First-principles data

We ran r²SCAN on trigonal InLaGe (P3m1) and found that its average volume per atom is 27.3 Å3/atom.
We ran r²SCAN on cubic Al15Ni3Ge4 (Im-3m) and found that its Im ε_inter at ħω = 3 eV is 27 and its Im ε_inter at ħω = 5 eV is 6.5.
When orthorhombic Ga2ZnIr (Cmcm) is calculated with r²SCAN, the CIELAB lightness L* is 75, the redness (a*) is 4, the CIELAB b* is 6 and the CIELAB chroma C* is 7.
We ran r²SCAN on cubic Zn22Hf (Fd-3m) and found that its DOS(EF) is 0.15 per eV per atom.